DFT results

Calculations on Ta$_{4}$GaSi (tantalum gallium silicide) [P4/mcc] with r²SCAN yield a quadrupole coupling size (Ga) of 28.2 MHz, a highest NQR line (Ga) of 14.1 MHz, a field gradient Vzz (Si) of 4.21 ×10²¹ V/m² and a field gradient's asymmetry (Si) of 0.00. Calculations on LiCu$_{2}$F$_{5}$ (lithium copper fluoride) [Cmcm] with r²SCAN+U yield a mean Bader basin volume (Li) of 3.1 Å³, a mean Bader basin volume (Cu) of 9.3 Å³ and a mean Bader basin volume (F) of 14.3 Å³. Calculations on the Ti-Cu-Al compound Ti$_{2}$Cu$_{3}$Al$_{3}$ [Pmmm] with r²SCAN yield a states at the Fermi level per eV per atom of its element (Ti 3d) of 1.58, a states at the Fermi level per eV per atom of its element (Cu 3d) of 0.22 and a states at the Fermi level per eV per atom of its element (Al 3p) of 0.27. Calculations on LaBiScO$_{2}$ (lanthanum bismuth scandium oxide) [Cmcm] with r²SCAN yield a unscreened plasma energy of free electrons of 4.49 eV, a least unscreened plasma energy over polarisations of 0.27 eV, a lowest plasmon of 1.95 eV, a width of clear window above plasmon of 0.00 eV, a sunlight absorbed by an opaque piece of 53 % and a daylight through a 10 nm film of 75 %. With r²SCAN, we obtain for the Zr-Pd-Al compound ZrPd$_{6}$Al$_{5}$ [Cmmm] a permittivity at 633 nm (ε1) of -4.7 and a permittivity at 633 nm (ε2) of 19. Calculations on BaTiAs$_{2}$ (barium titanium arsenide) [Cmcm] with r²SCAN+rVV10 (remark: elastically unstable) yield a density of 5.34 g/cm³. Calculations on Y3CTe2 [C2/c] with r²SCAN+rVV10 yield a volume of 25 Å³/atom. Calculations on Hf4AlC2N [P63/mmc] with r²SCAN yield a volume of 14 Å³/atom. With r²SCAN+rVV10, we obtain for CsLiMgS$_{2}$ (cesium lithium magnesium sulfide) [C2/m] a nearest neighbours (Li–S) of 2.41 Å, a nearest neighbours (Mg–S) of 2.44 Å and a nearest neighbours (Cs–S) of 3.52 Å. With r²SCAN+U, we obtain for Na$_{2}$NiAlO$_{4}$ (sodium nickel aluminum oxide) [P2/m] a Curie temperature of 53 K, a mean field temperature of 77 K, a Curie Weiss temperature of 77 K, a magnon bandwidth of 77 meV, a spin wave stiffness of 101 meV Å² and an exchange stiffness of 0.52 pJ/m. With r²SCAN, we obtain for the Y-Hf-Ni compound YHfNi [P4/nmm] an electrons per atom (filled shells, Y 4d) of 2.1, a band centre from the Fermi level (filled shells, Y 4d) of -1.36 eV, an electrons per atom (filled shells, Hf 5d) of 3.2, a band centre from the Fermi level (filled shells, Hf 5d) of -1.90 eV, an electrons per atom (filled shells, Ni 3d) of 8.8 and a band centre from the Fermi level (filled shells, Ni 3d) of -2.29 eV. With r²SCAN with spin–orbit coupling, we obtain for LaMnIrGe$_{2}$ (lanthanum manganese iridium germanide) [I-4m2] a magnetic anisotropy constant of 2.17 MJ/m³ and a magnetic anisotropy energy of 1.3 meV per magnetic atom. Calculations on MnAuF$_{6}$ (manganese gold fluoride) [C2/c] with HSE06 yield a calculated least direct gap of 2.11 eV and a calculated band gap with spin-orbit coupling of 2.02 eV. With r²SCAN+rVV10, we obtain for C2H3CuN4S [P21/c] a field gradient Vzz (Cu) of 6.75 ×10²¹ V/m², a field gradient's asymmetry (Cu) of 0.63, a quadrupole coupling size (Cu) of 35.9 MHz, a highest NQR line (Cu) of 19.1 MHz, a field gradient Vzz (S) of -21.3 ×10²¹ V/m² and a field gradient's asymmetry (S) of 0.80. Calculations on the Yb-Cd-Pb compound YbCdPb [P-62m] with r²SCAN yield a field gradient Vzz (Cd) of -2.41 ×10²¹ V/m² and a field gradient's asymmetry (Cd) of 0.13. Calculations on SmInSnBr$_{6}$ (samarium indium tin bromide) [P312] with r²SCAN+rVV10 yield a distance to the next valence band of 1.10 eV. With HSE06, we obtain for BaLa$_{2}$WO$_{7}$ (barium lanthanum tungsten oxide) [P2$_{1}$/c] a calculated least direct gap of 4.46 eV, a calculated band gap with spin-orbit coupling of 4.39 eV and a calculated least direct gap with spin-orbit coupling of 4.41 eV. Calculations on BaSrAs$_{2}$ (barium strontium arsenide) [P-62m] with HSE06 yield a calculated band gap of 0.7 eV. Calculations on Co2Al2Si [P-3m1] with r²SCAN yield an electrons per atom (filled shells, Co 3d) of 8.1, a band centre from the Fermi level (filled shells, Co 3d) of -1.81 eV, an electrons per atom (filled shells, Al 3p) of 2.2, a band centre from the Fermi level (filled shells, Al 3p) of -3.84 eV, an electrons per atom (filled shells, Si 3p) of 2.8 and a band centre from the Fermi level (filled shells, Si 3p) of -4.44 eV. Calculations on AgBaLaS$_{2}$Te [Cmcm] with r²SCAN+rVV10 shifted to the HSE06 gap yield a refractive index at long wavelengths of 2.47, an electronic permittivity of 6.11, a refractive index at 589 nm of 2.68, a birefringence at long wavelengths of 0.059, a birefringence at 589 nm of 0.098 and an onset of direct absorption at 1 per μm of 2.78 eV. With HSE06, we obtain for Mg$_{2}$CoBr$_{6}$ (magnesium cobalt bromide) [P-31m] a calculated band gap of 3.9 eV. Calculations on C$_{7}$H$_{3}$NO$_{4}$Pb [P2$_{1}$/c] with r²SCAN+rVV10 yield a calculated least direct gap with spin-orbit coupling of 3.22 eV. Calculations on Na$_{3}$NpPu$_{2}$Se$_{6}$ (sodium neptunium plutonium selenide) [C2/m] with r²SCAN+rVV10 yield a magnetisation of 0.51 T. Calculations on rhombohedral Fr₃B₁₂H₁₂At [R3̄m] with r²SCAN shifted to the HSE06 gap yield an onset of direct absorption at 1 per μm of 4.80 eV, a calculated onset above band gap of 0.05 eV, an onset of direct absorption at 10 per μm of 5.78 eV, a direct absorption at 589 nm of 0.00 per μm and an efficiency of an ideal solar cell 0.5 μm thick by direct absorption of 0.0 %. Calculations on PdPtB [Pmn21] with r²SCAN yield a shear modulus of 51.9 GPa, a Young's modulus of 144 GPa, a Poisson ratio of 0.38, a density of 13.4 g/cm³, a hydrostatic bulk modulus of 204 GPa and a universal anisotropy index of 1.7. Calculations on the V-Mn-Ru compound VMnRu [P3m1] with r²SCAN yield a magnetic moment of 0.5 μB/atom. With r²SCAN+rVV10, we obtain for C$_{6}$H$_{6}$Li$_{2}$O$_{6}$ [C2/m] an electrons per atom (filled shells, H 1s) of 0.5, a band centre from the valence band top (filled shells, H 1s) of -6.96 eV, an electrons per atom (filled shells, C 2p) of 2.5, a band centre from the valence band top (filled shells, C 2p) of -5.36 eV, an electrons per atom (filled shells, O 2p) of 4.8 and a band centre from the valence band top (filled shells, O 2p) of -4.13 eV. Calculations on ClP$_{5}$Sc$_{6}$ [C2/m] with r²SCAN yield a plasma frequency of 3.72 eV, a rms Fermi velocity of 5.76 ×10⁵ m/s, a resistivity times mean free path of 21.0 ×10⁻¹⁶ Ω m², a lowest plasma frequency of 3.50 eV, a highest plasma frequency of 3.88 eV and a resistivity times mean free path along best axis of 19.1 ×10⁻¹⁶ Ω m². With r²SCAN+U+rVV10 shifted to the HSE06 gap, we obtain for Ni(HSeO$_{3}$)$_{2}$·4H$_{2}$O [C2/c] a refractive index at 589 nm (along b) of 1.61, a refractive index at 589 nm (at 23° from a) of 1.66 and a refractive index at 589 nm (at 14° from c) of 1.70. With r²SCAN, we obtain for the Ba-Cu-Sn compound BaCu$_{2}$Sn$_{2}$ [P4/nmm] an interband ε2 (0.5 eV) of 36, an interband ε2 (0.75 eV) of 23, an interband ε2 (1 eV) of 19, an interband ε2 (1.25 eV) of 22, an interband ε2 (1.5 eV) of 18 and an interband ε2 (2 eV) of 8.6. Calculations on CoGeIrO6 [P-31c] with HSE06 yield a calculated least direct gap of 1.29 eV. Calculations on the Sr-Rh-Pt-Zn compound Sr$_{2}$RhPtZn$_{6}$ [Fm-3m] with r²SCAN yield a formation energy of -0.4 eV/atom.